Calculated properties

## Fe$_3$Ga$_2$, (10$\bar{1}$1) thin film, about 8 Å thick
DFT-PBEsol results
work function: 4.44 eV

## Y$_3$Pd$_2$(100) slab [P4/mbm], 3.8 Å film
DFT-r2SCAN results
work function: 3.13 eV

## Pd$_4$Ag$_3$Ga(100) slab [I4/mmm], 10.4 Å film
DFT-HSE06 results
work function: 4.62 eV

## ScTi$_3$In$_3$(0001) slab [P6$_3$/m], 9.4 Å film
DFT-r2SCAN results
work function: 4.15 eV